three-coordinated vacancy in the HfO2 layer of a HfO2 (4 nm)/SiO2 (3.85 nm) stack by HSE06 hybrid DFT -> E_B 0.000 eV